- amorphous HfO2 with 6.7 OH per nm², reaction O-H* + Si2H6 → O-SiH3* + SiH4, 1.19 nm² cell: optB88-vdW//r2SCAN+rVV10 (remark: r2SCAN+rVV10 missed its lab check on barriers; one patch of a glass that a learned potential made) activation barrier (from the adsorbed state) 1.06 eV, transition-state energy (relative to the separated reactants) 0.38 eV
- bare TiN(100), reaction RuCpEt(CO)2 → C9H9O2Ru* + H* (by C-H scission, with the H going to the surface's N; RuCpEt(CO)2 = dicarbonyl(cyclopentadienyl)(ethyl)ruthenium), 1.16 nm² cell: RPBE//r2SCAN+rVV10 (remark: r2SCAN+rVV10 missed its lab check on barriers) activation barrier (from the adsorbed state) 1.30 eV, transition-state energy (relative to the separated reactants) 1.77 eV
- amorphous SiO2 with 4.1×10¹⁴ OH/cm², reaction O-[C3H9Si]* + Co(iPr-amd)2 → O-Co(iPr-amd)* + [C3H9Si]iPr-amd (Co(iPr-amd)2 = bis(N,N'-diisopropylacetamidinato)cobalt) at a full inhibitor layer of (dimethylamino)trimethylsilane (bound by SiMe3(NMe2) + H* → SiC3H9* + C2H7N; 2.8 per nm²), 1.45 nm² cell, gas at 10 Pa: transition-state theory on HSE06-D3(BJ)//r2SCAN+rVV10 (remark: not checked against measurements; a higher saddle may lie on the way; from a constrained structure, not a true saddle; its electronic state is in doubt; one patch of a glass that a learned potential made; the slab has a lower form; with estimated vibrations) log10 of the net rate per site in s⁻¹, ignoring competing reactions (150 °C) -35.7, log10 of the net rate per site in s⁻¹, ignoring competing reactions (250 °C) -30.4, log10 of the net rate per site in s⁻¹, ignoring competing reactions (350 °C) -26.8